Computed values

| Compound | Space group | System | Functional | Remark | Surface energy γ [J/m^2] |
|---|---|---|---|---|---|
| K2CuNbSe4 | Fddd | (010) surface, 6.7 Å film | HSE06 | - | 0.16 |
| Mg5Sb(100) surface | Cmmm | 6.6 Å thick | BEEF-vdW | doubtful: it includes the strain energy of another functional's geometry | 0.66 |
| half-Heusler ZrIrAs | F-43m | (110) surface, 17.2 Å film | r2SCAN+SOC | doubtful: it includes the strain energy of another functional's geometry | 1.82 |
| Ti3V(001) surface | Cmcm | 8.5 Å thick | HSE06 | doubtful: it includes the strain energy of another functional's geometry | 2.06 |
| RbLiCdS2(010) surface | C2/m | 6.3 Å thick | HISS | doubtful: it includes the strain energy of another functional's geometry | 0.46 |
| Tl5BiTe4(010) surface | C2/m | 9.0 Å thick | PBEsol | - | 0.27 |
| ZrInTe(100) surface | I4/mmm | 8.0 Å thick | MACE-MPA-0 (machine-learned potential) | - | 0.70 |
| CoPdNi(100) surface | C2/m | 10.6 Å thick | PET-OMat-S (machine-learned potential) | - | 1.75 |